Relaxed structures from a DFT study of O on Sb's site at the Ga core of the 90° Shockley partial in GaSb (F-43m)

They can include metastable forms and reference structures, such as a clean host or a free molecule. Learned potentials proposed many of the starting structures, and made any amorphous part.

The defect in the dipole's cell (Ga288OSb287, net moment 1 μB), relaxed in r2SCAN:
576
Lattice="21.2393 -21.3152 0.0118 23.7565 21.3152 -0.032 0 0 17.3492" pbc="T T T"
Sb 22.14 -18.21 0.031
Ga 24.616 -17.312 0.033
Sb 24.493 -14.655 0.027
Sb 16.973 -14.636 0.018
Ga 19.482 -13.749 0.024
Ga 26.956 -13.718 0.019
Sb 11.88 -11.091 0.024
Sb 19.443 -11.086 0.015
Sb 26.924 -11.079 0.01
Ga 21.951 -10.205 0.014
Sb 29.429 -7.573 -0.006
Sb 21.983 -7.546 0.007
Ga 24.491 -6.655 0.004
Ga 31.916 -6.703 0.007
Ga 9.319 -6.586 0.018
Ga 16.981 -6.641 -0.001
Sb 31.957 -4.058 0.001
Sb 24.608 -3.996 -0.001
Sb 9.245 -3.91 0.027
Ga 4.149 -3.106 0.025
Ga 27.119 -3.099 -0.009
Sb 22.846 3.104 -0.012
Sb 38.35 3.059 0.007
Ga 25.377 4.01 -0.008
Ga 40.845 4.017 0
Sb 10.742 6.542 0.023
Sb 33.096 6.603 0.016
Sb 18.068 6.709 -0.011
Sb 25.501 6.668 -0.007
Ga 35.627 7.525 -0.003
Ga 20.557 7.58 -0.009
Ga 28.027 7.551 -0.001
Sb 20.574 10.22 -0.007
Sb 28.069 10.218 -0.003
Ga 15.618 11.043 0.01
Ga 23.064 11.113 -0.01
Ga 30.588 11.111 0.01
Sb 15.587 13.676 0.048
Sb 23.023 13.765 -0.012
Sb 30.57 13.786 -0.003
Ga 18.053 14.58 -0.022
Ga 25.516 14.656 -0.01
Sb 25.411 17.312 -0.013
Ga 20.401 18.184 -0.016
Ga 34.455 -3.262 0.149
Sb 3.783 -0.452 0.122
Ga 1.242 0.445 0.057
Ga 8.605 0.417 0.117
Sb 8.487 3.095 0.121
Ga 11.06 3.843 0.09
Ga 33.074 3.907 0.052
Ga 15.022 0.721 0.278
Sb 34.959 -0.685 0.614
Ga 12.714 1.077 1.157
O 12.338 3.055 1.339
Ga 13.998 3.949 1.877
Sb 13.235 -3.826 2.01
Sb 37.59 -0.637 1.951
Sb 30.639 -11.115 2.141
Ga 33.131 -10.28 2.149
Ga 13.169 -6.526 2.101
Ga 15.861 -3.037 2.128
Sb 31.092 -0.491 2.116
Ga 26.267 0.454 2.1
Sb 26.633 3.102 2.148
Ga 7.055 4.072 2.123
Sb 14.238 6.612 2.132
Ga 9.419 7.569 2.073
Sb 18.394 -18.194 2.189
Ga 20.885 -17.295 2.196
Sb 20.754 -14.642 2.189
Sb 28.19 -14.615 2.175
Ga 15.655 -13.791 2.187
Ga 23.245 -13.754 2.188
Sb 15.649 -11.099 2.175
Sb 23.202 -11.1 2.179
Ga 10.623 -10.153 2.194
Ga 18.174 -10.205 2.185
Ga 25.69 -10.202 2.179
Sb 33.115 -7.657 2.157
Sb 25.716 -7.552 2.171
Sb 18.211 -7.532 2.185
Sb 10.636 -7.45 2.182
Ga 20.739 -6.658 2.177
Ga 28.212 -6.675 2.16
Sb 5.452 -3.972 2.201
Sb 20.863 -3.995 2.177
Sb 28.306 -4.02 2.158
Ga 38.006 -3.245 2.157
Ga 23.39 -3.095 2.164
Ga 30.8 -3.148 2.175
Ga 7.957 -3.03 2.241
Sb 16.379 -0.418 2.229
Sb 23.715 -0.445 2.151
Ga 18.88 0.44 2.182
Ga 42.514 0.467 2.155
Sb 4.626 3.095 2.187
Sb 19.132 3.096 2.152
Ga 36.938 3.856 2.17
Ga 21.635 4 2.162
Ga 29.208 3.967 2.157
Sb 29.296 6.643 2.16
Sb 36.886 6.569 2.158
Sb 21.759 6.655 2.156
Ga 16.767 7.466 2.158
Ga 31.842 7.508 2.198
Ga 24.261 7.56 2.161
Sb 16.811 10.124 2.173
Sb 24.303 10.219 2.161
Sb 31.87 10.206 2.176
Ga 19.295 11.049 2.16
Ga 26.81 11.115 2.163
Sb 19.272 13.706 2.16
Sb 26.787 13.777 2.161
Ga 21.749 14.618 2.157
Ga 29.296 14.68 2.169
Sb 21.645 17.275 2.15
Ga 24.114 18.184 2.153
Sb 23.775 20.846 2.172
Ga 35.592 -6.813 2.252
Sb 35.569 -4.187 2.332
Ga 5.088 0.448 2.272
Sb 34.29 3.004 2.269
Sb 7.671 -0.371 2.446
Ga 33.56 0.429 2.549
Sb 12.58 -0.168 3.74
Sb 15.249 3.095 4.142
Ga 12.045 -2.828 4.164
Ga 38.682 0.446 4.206
Ga 17.793 3.977 4.247
Sb 16.972 -14.649 4.35
Sb 19.448 -11.098 4.347
Sb 26.908 -11.118 4.346
Ga 29.392 -10.261 4.319
Ga 14.392 -10.15 4.333
Ga 21.956 -10.214 4.347
Sb 21.99 -7.556 4.339
Sb 29.388 -7.627 4.326
Sb 14.41 -7.452 4.301
Ga 31.883 -6.837 4.325
Ga 24.492 -6.657 4.337
Ga 16.957 -6.601 4.348
Sb 31.886 -4.223 4.32
Sb 39.215 -4.068 4.349
Sb 24.611 -4.002 4.327
Ga 19.619 -3.086 4.341
Ga 27.117 -3.109 4.324
Sb 27.39 -0.456 4.304
Sb 41.252 -0.465 4.273
Ga 29.886 0.434 4.259
Ga 1.244 0.453 4.344
Sb 22.859 3.1 4.321
Sb 38.326 3.093 4.326
Ga 25.391 4.003 4.318
Ga 40.846 4.005 4.318
Sb 18.006 6.621 4.32
Sb 25.514 6.668 4.322
Sb 10.634 6.881 4.306
Ga 20.506 7.523 4.315
Ga 35.63 7.51 4.336
Ga 13.159 7.598 4.325
Ga 28.04 7.563 4.323
Sb 13.126 10.22 4.324
Sb 20.547 10.175 4.322
Sb 28.089 10.237 4.326
Ga 15.625 11.034 4.349
Ga 23.037 11.086 4.326
Ga 30.613 11.15 4.336
Sb 23.005 13.743 4.326
Sb 30.623 13.841 4.33
Ga 18.053 14.601 4.335
Ga 25.497 14.637 4.326
Sb 25.383 17.293 4.324
Ga 20.412 18.198 4.316
Sb 22.141 -18.206 4.362
Ga 24.617 -17.303 4.365
Sb 24.482 -14.656 4.359
Ga 19.483 -13.76 4.354
Ga 26.954 -13.759 4.359
Sb 11.882 -11.101 4.355
Ga 9.392 -6.486 4.361
Sb 17.045 -3.928 4.352
Sb 9.413 -3.767 4.362
Ga 4.111 -3.121 4.358
Sb 3.754 -0.461 4.369
Sb 19.968 -0.439 4.407
Ga 15.082 0.438 4.362
Ga 22.519 0.45 4.352
Sb 30.437 3.058 4.351
Sb 8.149 3.195 4.356
Ga 33.062 3.894 4.447
Sb 33.093 6.593 4.396
Sb 15.604 13.658 4.386
Ga 34.307 -3.289 4.494
Ga 8.77 0.633 4.732
Ga 10.4 4.371 4.761
Sb 33.829 -0.7 4.982
Ga 11.048 0.657 5.715
Sb 31.185 -0.654 6.281
Sb 13.19 -3.792 6.428
Sb 37.679 -0.495 6.439
Ga 42.505 0.454 6.447
Sb 19.04 3.093 6.434
Ga 14.3 4.033 6.412
Sb 18.369 -18.204 6.526
Ga 20.867 -17.308 6.532
Sb 20.742 -14.652 6.529
Ga 23.236 -13.767 6.533
Ga 15.705 -13.741 6.518
Sb 15.675 -11.068 6.497
Sb 23.192 -11.111 6.522
Sb 30.622 -11.061 6.515
Ga 33.125 -10.251 6.512
Ga 10.624 -10.162 6.523
Ga 18.197 -10.194 6.513
Ga 25.679 -10.216 6.515
Sb 25.699 -7.568 6.509
Sb 33.113 -7.626 6.517
Sb 10.633 -7.461 6.523
Sb 18.23 -7.531 6.5
Ga 20.755 -6.658 6.506
Ga 28.194 -6.71 6.499
Ga 13.155 -6.505 6.467
Sb 28.262 -4.067 6.499
Sb 5.424 -4.007 6.517
Sb 20.878 -4.001 6.494
Ga 30.748 -3.25 6.467
Ga 37.964 -3.159 6.499
Ga 7.917 -3.055 6.514
Ga 23.406 -3.103 6.498
Ga 15.796 -2.998 6.536
Sb 23.742 -0.455 6.504
Ga 26.254 0.468 6.491
Sb 4.58 3.108 6.541
Sb 11.827 3.114 6.483
Sb 26.617 3.113 6.494
Ga 21.577 3.982 6.456
Ga 29.172 4.001 6.491
Ga 37.044 3.988 6.528
Sb 21.739 6.641 6.484
Sb 14.328 6.669 6.486
Sb 29.281 6.667 6.5
Sb 36.952 6.658 6.504
Ga 16.82 7.529 6.498
Ga 24.249 7.54 6.485
Ga 31.82 7.545 6.533
Ga 9.387 7.633 6.535
Sb 16.843 10.167 6.518
Sb 24.293 10.201 6.491
Sb 31.861 10.229 6.512
Ga 19.325 11.063 6.494
Ga 26.801 11.093 6.493
Sb 19.296 13.708 6.491
Sb 26.771 13.755 6.492
Ga 21.762 14.643 6.494
Ga 29.277 14.649 6.493
Sb 21.658 17.3 6.49
Ga 24.129 18.205 6.495
Sb 23.812 20.869 6.49
Sb 28.172 -14.61 6.551
Ga 35.6 -6.798 6.56
Sb 35.568 -4.171 6.615
Ga 4.839 0.445 6.582
Ga 18.637 0.45 6.553
Sb 34.521 3.059 6.614
Ga 7.017 4.071 6.593
Sb 7.315 -0.443 6.651
Sb 16.032 -0.341 6.7
Ga 35.225 0.475 6.884
Sb 11.065 -0.412 8.214
Ga 11.711 -3.007 8.542
Ga 30.114 0.441 8.539
Sb 14.434 -7.49 8.618
Sb 39.207 -4.09 8.647
Sb 17.096 -3.98 8.649
Sb 19.991 -0.455 8.645
Sb 27.532 -0.464 8.603
Sb 41.383 -0.462 8.648
Ga 38.89 0.425 8.584
Ga 22.508 0.455 8.643
Sb 22.823 3.103 8.632
Sb 30.468 3.087 8.633
Sb 15.507 3.23 8.62
Ga 25.36 4.005 8.649
Ga 17.985 4.054 8.641
Sb 22.123 -18.208 8.711
Ga 24.593 -17.305 8.725
Sb 24.483 -14.651 8.707
Sb 16.977 -14.635 8.695
Ga 19.488 -13.751 8.702
Ga 26.944 -13.714 8.712
Sb 11.88 -11.091 8.696
Sb 19.447 -11.087 8.691
Sb 26.917 -11.074 8.691
Ga 14.4 -10.175 8.661
Ga 21.957 -10.208 8.693
Ga 29.4 -10.188 8.689
Sb 29.424 -7.553 8.68
Sb 21.986 -7.548 8.684
Ga 24.494 -6.658 8.683
Ga 31.919 -6.704 8.682
Ga 9.301 -6.619 8.693
Ga 16.978 -6.64 8.667
Sb 31.959 -4.058 8.675
Sb 9.212 -3.954 8.697
Sb 24.61 -3.999 8.675
Ga 4.148 -3.105 8.703
Ga 19.648 -3.104 8.66
Ga 27.123 -3.108 8.67
Ga 1.236 0.449 8.734
Sb 8.26 3.101 8.712
Sb 38.358 3.061 8.685
Ga 33.075 3.906 8.726
Ga 40.856 4.018 8.68
Ga 10.662 4.103 8.66
Sb 33.097 6.602 8.69
Sb 10.65 6.726 8.655
Sb 18.065 6.686 8.664
Sb 25.493 6.663 8.661
Ga 28.019 7.544 8.67
Ga 35.628 7.525 8.67
Ga 13.133 7.573 8.655
Ga 20.55 7.567 8.659
Sb 13.128 10.195 8.653
Sb 20.574 10.212 8.666
Sb 28.06 10.209 8.669
Ga 15.616 11.051 8.687
Ga 23.062 11.108 8.661
Ga 30.578 11.097 8.684
Sb 15.587 13.684 8.722
Sb 23.023 13.763 8.662
Sb 30.553 13.767 8.671
Ga 18.056 14.585 8.652
Ga 25.515 14.656 8.664
Sb 25.41 17.313 8.663
Ga 20.404 18.188 8.66
Ga 34.456 -3.26 8.823
Sb 3.774 -0.45 8.804
Ga 8.597 0.422 8.777
Ga 14.937 0.672 8.99
Sb 34.962 -0.684 9.288
Ga 12.662 0.656 10.017
Sb 37.591 -0.634 10.626
Sb 13.227 -3.865 10.665
Sb 15.646 -11.091 10.845
Sb 30.631 -11.093 10.84
Ga 33.129 -10.275 10.832
Sb 33.117 -7.653 10.834
Ga 20.736 -6.655 10.85
Ga 13.171 -6.551 10.763
Sb 20.859 -3.992 10.846
Sb 28.307 -4.024 10.843
Ga 38.008 -3.242 10.832
Ga 23.387 -3.093 10.837
Ga 15.855 -3.049 10.801
Sb 31.093 -0.492 10.792
Sb 23.711 -0.442 10.817
Ga 26.264 0.454 10.77
Ga 42.518 0.471 10.835
Sb 11.893 3.139 10.752
Sb 19.154 3.098 10.807
Sb 26.621 3.103 10.811
Ga 36.94 3.857 10.845
Ga 21.648 4.001 10.819
Ga 29.199 3.964 10.826
Ga 7.026 4.063 10.85
Ga 14.293 4.156 10.759
Sb 29.29 6.64 10.832
Sb 36.886 6.571 10.833
Sb 21.764 6.657 10.827
Sb 14.36 6.762 10.835
Ga 9.413 7.6 10.817
Ga 16.855 7.567 10.834
Ga 24.263 7.561 10.832
Sb 24.305 10.221 10.834
Sb 31.865 10.2 10.85
Ga 19.335 11.095 10.835
Ga 26.81 11.115 10.837
Sb 19.292 13.739 10.835
Sb 26.788 13.779 10.836
Ga 21.767 14.64 10.832
Ga 29.295 14.682 10.845
Sb 21.656 17.291 10.826
Ga 24.124 18.197 10.831
Sb 18.405 -18.19 10.875
Ga 20.901 -17.293 10.893
Sb 20.758 -14.64 10.872
Sb 28.192 -14.618 10.857
Ga 15.655 -13.785 10.86
Ga 23.25 -13.757 10.879
Sb 23.206 -11.102 10.862
Ga 10.62 -10.162 10.868
Ga 18.174 -10.204 10.858
Ga 25.695 -10.206 10.869
Sb 25.718 -7.555 10.854
Sb 10.632 -7.463 10.856
Sb 18.208 -7.531 10.855
Ga 35.594 -6.809 10.928
Ga 28.214 -6.681 10.858
Sb 5.457 -3.968 10.88
Ga 30.801 -3.15 10.851
Ga 7.964 -3.026 10.915
Sb 16.411 -0.434 10.885
Ga 18.902 0.444 10.855
Ga 5.091 0.455 10.949
Sb 34.29 3.004 10.944
Sb 4.6 3.098 10.881
Ga 31.838 7.503 10.872
Sb 16.86 10.197 10.85
Sb 23.781 20.856 10.856
Sb 35.57 -4.184 11.007
Sb 7.677 -0.363 11.114
Ga 33.563 0.428 11.224
Sb 12.677 -0.398 12.535
Ga 12.079 -2.987 12.89
Sb 41.252 -0.462 12.949
Ga 29.884 0.434 12.934
Ga 38.681 0.447 12.882
Sb 15.472 3.094 12.875
Ga 10.68 4.116 12.943
Sb 24.497 -14.661 13.05
Sb 16.97 -14.644 13.025
Ga 19.482 -13.758 13.033
Ga 26.975 -13.775 13.05
Sb 11.88 -11.103 13.031
Sb 19.446 -11.096 13.023
Sb 26.918 -11.13 13.034
Ga 29.409 -10.289 13.041
Ga 21.953 -10.212 13.025
Ga 14.389 -10.149 13.009
Sb 21.986 -7.553 13.014
Sb 29.394 -7.647 13.024
Sb 14.406 -7.453 12.98
Ga 31.883 -6.838 13.002
Ga 24.489 -6.654 13.014
Ga 16.955 -6.607 13.023
Ga 9.387 -6.499 13.035
Sb 31.886 -4.223 12.997
Sb 39.217 -4.063 13.025
Sb 24.608 -3.998 13.001
Sb 17.045 -3.935 13.023
Sb 9.414 -3.788 13.04
Ga 4.121 -3.113 13.04
Ga 19.619 -3.087 13.013
Ga 27.114 -3.104 13.002
Sb 27.385 -0.451 12.979
Ga 15.16 0.427 13.032
Ga 1.258 0.458 13.028
Ga 22.531 0.454 13.025
Sb 22.865 3.104 12.989
Sb 30.429 3.058 13.023
Sb 38.326 3.095 13.002
Sb 8.226 3.227 13.043
Ga 17.948 3.989 12.972
Ga 25.394 4.005 12.988
Ga 40.845 4.008 12.996
Sb 18.046 6.64 12.996
Sb 10.673 6.735 12.958
Sb 25.513 6.67 12.996
Ga 20.533 7.538 12.995
Ga 35.627 7.509 13.01
Ga 13.142 7.611 13.003
Ga 28.038 7.562 12.997
Sb 13.126 10.229 13.006
Sb 20.565 10.189 12.997
Sb 28.087 10.236 13
Ga 15.627 11.042 13.026
Ga 23.051 11.097 13.003
Ga 30.611 11.144 13.01
Sb 23.015 13.752 13.002
Sb 30.621 13.834 13.005
Ga 18.056 14.608 13.012
Ga 25.505 14.645 13.002
Sb 25.392 17.3 13.001
Ga 20.414 18.202 12.991
Sb 22.172 -18.2 13.064
Ga 24.661 -17.308 13.092
Sb 3.768 -0.453 13.054
Sb 19.984 -0.44 13.079
Ga 33.057 3.893 13.12
Sb 33.09 6.592 13.071
Sb 15.606 13.665 13.063
Ga 34.307 -3.291 13.17
Ga 8.8 0.658 13.376
Sb 33.828 -0.701 13.657
Ga 11.083 0.629 14.353
Sb 31.184 -0.652 14.957
Sb 11.894 3.097 15.036
Ga 14.352 4.013 15.041
Ga 30.746 -3.247 15.143
Sb 37.675 -0.497 15.113
Ga 42.506 0.454 15.122
Sb 14.341 6.66 15.143
Sb 18.369 -18.204 15.203
Ga 20.868 -17.31 15.213
Sb 20.744 -14.652 15.206
Sb 28.216 -14.632 15.238
Ga 23.238 -13.766 15.21
Ga 15.701 -13.738 15.193
Sb 30.662 -11.177 15.207
Sb 15.67 -11.064 15.175
Sb 23.19 -11.11 15.197
Ga 10.623 -10.163 15.201
Ga 18.193 -10.193 15.188
Ga 25.679 -10.217 15.189
Ga 33.119 -10.249 15.186
Sb 25.699 -7.569 15.184
Sb 33.109 -7.626 15.195
Sb 10.634 -7.463 15.2
Sb 18.227 -7.53 15.176
Ga 35.598 -6.802 15.238
Ga 20.751 -6.656 15.181
Ga 28.194 -6.708 15.178
Ga 13.163 -6.534 15.172
Sb 28.26 -4.064 15.175
Sb 5.439 -3.999 15.194
Sb 20.877 -3.999 15.168
Sb 13.209 -3.837 15.162
Ga 37.962 -3.161 15.175
Ga 23.404 -3.099 15.173
Ga 7.934 -3.041 15.194
Ga 15.809 -3.012 15.214
Sb 23.744 -0.451 15.182
Ga 18.681 0.449 15.237
Ga 26.253 0.474 15.167
Sb 19.13 3.09 15.153
Sb 26.613 3.119 15.171
Ga 21.64 3.99 15.157
Ga 29.169 4.003 15.166
Ga 37.038 3.988 15.201
Sb 21.754 6.65 15.168
Sb 29.28 6.668 15.175
Sb 36.949 6.658 15.179
Ga 9.479 7.474 15.202
Ga 16.825 7.531 15.16
Ga 24.26 7.548 15.167
Ga 31.819 7.545 15.209
Sb 16.849 10.169 15.189
Sb 24.301 10.208 15.17
Sb 31.86 10.228 15.187
Ga 19.33 11.066 15.165
Ga 26.808 11.099 15.171
Sb 19.299 13.71 15.166
Sb 26.779 13.761 15.169
Ga 21.764 14.645 15.168
Ga 29.285 14.657 15.169
Sb 21.659 17.301 15.165
Ga 24.13 18.206 15.169
Sb 23.814 20.868 15.164
Sb 35.567 -4.174 15.292
Sb 7.355 -0.426 15.311
Ga 4.874 0.45 15.262
Sb 4.7 3.116 15.254
Sb 34.516 3.058 15.287
Ga 7.183 4.056 15.308
Sb 16.084 -0.354 15.372
Ga 35.222 0.475 15.56
Sb 11.101 -0.31 16.905
Ga 30.111 0.444 17.213
Sb 15.576 3.262 17.241
Ga 14.401 -10.18 17.348
Ga 29.417 -10.217 17.333
Sb 14.439 -7.497 17.318
Sb 39.204 -4.095 17.322
Sb 17.104 -3.98 17.332
Ga 19.656 -3.108 17.341
Ga 11.749 -2.925 17.254
Sb 20.003 -0.46 17.338
Sb 27.529 -0.458 17.278
Sb 41.379 -0.466 17.32
Ga 38.886 0.423 17.257
Ga 22.519 0.456 17.329
Sb 30.467 3.089 17.308
Ga 18.045 4.093 17.326
Ga 13.138 7.583 17.305
Sb 13.131 10.197 17.32
